First-principles data

Q: What does r2SCAN meta-GGA give for Sc2S2Se in Immm, #71 (uniaxial strain ∥ [001]: +1%)?
A: The E_strain is 0.421 meV per atom and the uniaxial stress (tension positive) is 0.697 GPa.

Q: What does r2SCAN meta-GGA give for Al2In2PAsSb2 in Fmm2, #42 (uniaxial strain ∥ [100]: +1%)?
A: The E_strain is 0.745 meV per atom and the uniaxial stress (tension positive) is 0.848 GPa.

Task: estimate the PET-MAD-S 1.6 (machine-learned potential) result for Ca4Po3Te in Pm-3m, #221 (ε_biax = +2.4% in the (001) plane).
Answer: E_strain 10.40 meV per atom and average in-plane stress (σxx + σyy)/2 (tensile > 0) 1.915 GPa

Task: estimate the r2SCAN+D3(BJ) result for As4Se3Te3 in Cm, #8 ((100) biaxial strain, ε∥ = -3%, ε⊥ = 0).
Answer: E_strain 18.88 meV per atom and average in-plane stress (σxx + σyy)/2 (tensile > 0) -4.267 GPa